Task: estimate the optB88-vdW on rev-vdW-DF2 geometries result for an ordered monolayer of the carboxylic acid C7H5F9O2 (R-COOH → RCOO* + ½ H2, R = 1H,1H,2H,2H-perfluorohexyl) on bare Ta(110) substrate (coverage 3.72 molecules nm⁻², 2 per surface cell) (remark: not checked against measurements; a carboxylate has bent over, and binds through its carbon too).
Answer: grafting energy per molecule from the vapour onto the ungrafted surface (favourable when negative) -4.14 eV

Task: estimate the optB88-vdW on rev-vdW-DF2 geometries result for an ordered monolayer of the phosphonic acid C2H7O3P (R-PO(OH)2 → RPO3H* + ½ H2, R = ethyl) on bare Au(111) substrate (coverage 3.92 molecules nm⁻², 2 per surface cell) (remark: not checked against measurements; without the herringbone reconstruction).
Answer: grafting energy per molecule from the vapour onto the ungrafted surface (favourable when negative) -0.68 eV

Task: estimate the r2SCAN+rVV10 on rev-vdW-DF2 geometries result for an ordered monolayer of the carboxylic acid C7H5F9O2 (R-COOH → RCOO* + H*, R = 1H,1H,2H,2H-perfluorohexyl, H* on a surface anion) on α-Al₂O₃ (surface orientation (0001), no adsorbates) (coverage 2.56 molecules nm⁻², 1 per surface cell) (remark: not checked against measurements; includes a rearrangement of the surface).
Answer: grafting energy per molecule from the vapour onto the ungrafted surface (favourable when negative) -2.91 eV

Task: estimate the optB88-vdW on rev-vdW-DF2 geometries result for an ordered monolayer of the phosphonic acid C2H7O3P (R-PO(OH)2 → RPO3H* + H*, R = ethyl, H* on a surface anion) on pristine (110) surface of rutile SnO₂ (coverage 4.66 molecules nm⁻², 2 per surface cell) (remark: not checked against measurements; sensitive to the slab's thickness; not every molecule is bonded to the surface).
Answer: grafting energy per molecule from the vapour onto the ungrafted surface (favourable when negative) -2.85 eV

Q: What does rev-vdW-DF2 give for an ordered monolayer of the sulfonic acid C6H6O3S (R-SO3H → RSO3* + ½ H2, R = phenyl) on bare Al(111) substrate (coverage 4.84 molecules nm⁻², 2 per surface cell) (remark: not checked against measurements; a thicker slab binds a little more weakly)?
A: The grafting energy per molecule from the vapour onto the ungrafted surface (favourable when negative) is -2.23 eV and the area-normalised energy of reaction between the uncoated substrate and the vapour (negative when exothermic) is -10.8 eV/nm².

Task: estimate the BEEF-vdW on rev-vdW-DF2 geometries result for an ordered monolayer of the thiol C8H18S (R-SH → RS* + ½ H2, R = octyl) on bare Pd(111) substrate (coverage 5.09 molecules nm⁻², 1 per surface cell) (remark: not checked against measurements; r2SCAN+rVV10's magnetism here may be an artefact).
Answer: grafting energy per molecule from the vapour onto the ungrafted surface (favourable when negative) -1.33 eV and bare-substrate work function 5.48 eV

Task: estimate the BEEF-vdW on rev-vdW-DF2 geometries result for an ordered monolayer of the thiol C6H5F9S (R-SH → RS* + H*, R = 1H,1H,2H,2H-perfluorohexyl, H* on a surface anion) on bare monoclinic HfO₂(001) substrate (coverage 3.79 molecules nm⁻², 1 per surface cell) (remark: not checked against measurements; the surface may rebuild to a lower form).
Answer: grafting energy per molecule from the vapour onto the ungrafted surface (favourable when negative) -1.45 eV

Q: What does BEEF-vdW on rev-vdW-DF2 geometries give for an ordered monolayer of the silanetriol C6H3F5O3Si (O-H* + R-Si(OH)3 → O-Si(OH)2R* + H2O, R = pentafluorophenyl) on hydroxylated α-quartz SiO₂(0001) (9.7 geminal silanols/nm²) (coverage 2.44 molecules nm⁻², 1 per surface cell) (remark: not checked against measurements; the silanes aren't cross-linked)?
A: The grafting energy per molecule from the vapour onto the ungrafted surface (favourable when negative) is -0.56 eV.

Task: estimate the optB88-vdW on rev-vdW-DF2 geometries result for an ordered monolayer of the phosphonic acid C11H23O3P (R-PO(OH)2 → RPO3H* + ½ H2, R = undec-10-enyl) on bare Ir(111) substrate (coverage 5.24 molecules nm⁻², 1 per surface cell) (remark: not checked against measurements; a thicker slab probably binds a little more strongly).
Answer: grafting energy per molecule from the vapour onto the ungrafted surface (favourable when negative) -2.46 eV

Q: What does optB88-vdW on rev-vdW-DF2 geometries give for an ordered monolayer of the phosphonic acid C6H2F5O3P (R-PO(OH)2 → RPO3H* + ½ H2, R = pentafluorophenyl) on bare Ag(111) substrate (coverage 2.78 molecules nm⁻², 1 per surface cell) (remark: not checked against measurements)?
A: The grafting energy per molecule from the vapour onto the ungrafted surface (favourable when negative) is -1.65 eV.

Task: estimate the r2SCAN+rVV10 on rev-vdW-DF2 geometries result for an ordered monolayer of the amine C12H27N (R-NH2 → RNH2*, R = dodecyl) on pristine (110) surface of rutile TiO₂ (coverage 2.61 molecules nm⁻², 1 per surface cell) (remark: not checked against measurements; sensitive to the slab's thickness).
Answer: grafting energy per molecule from the vapour onto the ungrafted surface (favourable when negative) -2.43 eV

Q: What does rev-vdW-DF2 give for an ordered monolayer of C6H6O (R-OH → RO* + H*, R = phenyl, H* on a surface anion) on bare GaN(10-10) (3.04 molecules per nm², 1 per cell) (remark: not checked against measurements)?
A: The grafting energy per molecule from the vapour onto the ungrafted surface (favourable when negative) is -3.16 eV and the area-normalised energy of reaction between the uncoated substrate and the vapour (negative when exothermic) is -9.6 eV/nm².